Simulation summary

Crystal; Case; Method; Remark; Result
O vacancy decorated with 2 F atoms near the amorphous Al2O3/amorphous InGaZn4O7 interface; 0.1 Å into the a-Al2O3 from interface 1; HISS; "one site in one model; a nearby site is lower; a lower state of another sort isn't counted; a lower structure may be missing; not checked against measurements"; "−ΔE for the capture of 2 free F atoms, EF at the VBM of a-InGaZn4O7 4.77 eV; E_bind(2 F) referenced to free atoms, positive for binding, at EF = midgap of a-InGaZn4O7 8.17 eV"
O vacancy with added 2 F near the interface of Si4O5N2 on Si(001); 0.3 Å into the a-Si4O5N2 from interface 1; HSE06; "one site in one model; not checked against measurements"; "energy released on binding 2 free F atoms at constant charge 0 9.79 eV; binding energy (positive if bound) relative to 2 free F atoms (Fermi level at the VBM of Si) 9.79 eV; binding energy (positive if bound) relative to 2 free F atoms (Fermi level at mid-gap of Si) 9.79 eV; binding energy (positive if bound) relative to 2 free F atoms (Fermi level at the CBM of Si) 9.79 eV"
O vacancy decorated with 2 F atoms near the amorphous HfO2/amorphous InGaZn4O7 interface; 2.7 Å into the a-InGaZn4O7 from interface 1; HISS; "one site in one model; includes a wider rearrangement of the stack; not checked against measurements"; energy released on binding 2 free F atoms at constant charge 0 10.44 eV
O vacancy decorated with 2 F atoms near the amorphous HfO2/amorphous In2O3 interface; 2.4 Å into the a-In2O3 from interface 1; HSE06; "one site in one model; a lower structure may be missing; not checked against measurements"; "−ΔE for the capture of 2 free F atoms, EF at the VBM of a-In2O3 3.92 eV; E_bind(2 F) referenced to free atoms, positive for binding, at EF = midgap of a-In2O3 5.96 eV; total binding energy with respect to 2 isolated F atoms (positive = stable), Fermi level at the a-In2O3 conduction band edge 8.00 eV"
an O vacancy with added 2 F near the interface of amorphous Al2O3 on β-Ga2O3(-201); 1.1 Å into the amorphous Al2O3 from interface 1; HISS; "one site in one model; a lower structure may be missing; not checked against measurements"; "binding energy (positive if bound) relative to 2 free F atoms (Fermi level at the VBM of β-Ga2O3) 3.02 eV; binding energy (positive if bound) relative to 2 free F atoms (Fermi level at mid-gap of β-Ga2O3) 8.38 eV"
O-vacancy defect with 2 added F near the interface of amorphous SiO2 on amorphous InGaZnO4, model 2; 0.5 Å into the a-InGaZnO4 from interface 1; HISS; "one site in one model; includes a wider rearrangement of the stack; not checked against measurements"; "energy released on binding 2 free F atoms at constant charge 0 10.80 eV; total binding energy with respect to 2 isolated F atoms (positive = stable), Fermi level at the a-InGaZnO4 conduction band edge 10.80 eV"
an O vacancy with added 2 F near the interface of amorphous HfO2 on amorphous SiO2; 1.2 Å into the amorphous HfO2 from interface 1; HISS; "one site in one model; includes a wider rearrangement of the stack; not checked against measurements"; "energy released on binding 2 free F atoms at constant charge 0 12.25 eV; total binding energy with respect to 2 isolated F atoms (positive = stable), Fermi level at the a-HfO2 conduction band edge 12.25 eV"
O vacancy decorated with 2 F atoms near the amorphous Al2O3/amorphous InGaZnO4 interface; 5.1 Å into the a-Al2O3 from interface 1; r2SCAN; "one site in one model; not checked against measurements"; energy released on binding 2 free F atoms at constant charge 0 12.50 eV
O vacancy decorated with 2 F atoms near the amorphous HfO2/amorphous InGaZnO4 interface; 0.8 Å into the a-InGaZnO4 from interface 1; HISS; "one site in one model; a nearby site is lower; a lower state of another sort isn't counted; includes a wider rearrangement of the stack; a lower structure may be missing; not checked against measurements"; "−ΔE for the capture of 2 free F atoms, EF at the VBM of a-InGaZnO4 2.31 eV; E_bind(2 F) referenced to free atoms, positive for binding, at EF = midgap of a-InGaZnO4 5.86 eV; total binding energy with respect to 2 isolated F atoms (positive = stable), Fermi level at the a-InGaZnO4 conduction band edge 9.41 eV"
O vacancy decorated with 2 F atoms near the amorphous Al2O3/amorphous In3GaZn2O8 interface; 2.6 Å into the a-In3GaZn2O8 from interface 1; HISS; "one site in one model; not checked against measurements"; "energy released on binding 2 free F atoms at constant charge 0 9.32 eV; total binding energy with respect to 2 isolated F atoms (positive = stable), Fermi level at the a-In3GaZn2O8 conduction band edge 9.32 eV"
regular C-C bond with added 2 F near the interface of SiO2 on the polar faces of 4H-SiC (model 4); 4H-SiC(0001) Si-face/SiO2, interface no. 1, 1.1 Å on the semiconductor side; HISS; "one site in one model; the defect moves or rebonds away from this site; the passivant doesn't stay bonded at the defect; not checked against measurements"; energy released on binding 2 free F atoms at constant charge +1 5.85 eV
O vacancy with added 2 F near the interface of Al2O3 on Al0.25Ga0.75N(0001); 1.1 Å deep in a-Al2O3 on N-face Al0.25Ga0.75N (000-1), interface 2; r2SCAN; "one site in one model; the defect moves or rebonds away from this site; not checked against measurements"; "energy released on binding 2 free F atoms at constant charge 0 10.87 eV; binding energy (positive if bound) relative to 2 free F atoms (Fermi level at mid-gap of Al0.25Ga0.75N) 10.87 eV; binding energy (positive if bound) relative to 2 free F atoms (Fermi level at the CBM of Al0.25Ga0.75N) 10.87 eV"